DFT results

Compound  Space group  Functional  Remark  Alloy formation enthalpy from the Fm-3m parent compounds Fr2BaSrF6 and Cs2BaSrF6 [meV/atom]
FrCsBaSrF6  F-43m, #216  WC  doubtful: it includes the strain energy of another functional's geometry  0.021